Calculated properties

monoclinic Ba₂GaNPt (P2₁/m); r²SCAN+rVV10; C_abs/V of a small sphere in water (400–700 nm): 11 μm²/μm³; C_abs/V of a small sphere in water (700–1350 nm): 9.6 μm²/μm³
La2YMgCo (P4/mmm); DFT (r2SCAN); C_abs/V of a small sphere in water (400–700 nm): 22 μm²/μm³; C_abs/V of a small sphere in water (700–1350 nm): 6.0 μm²/μm³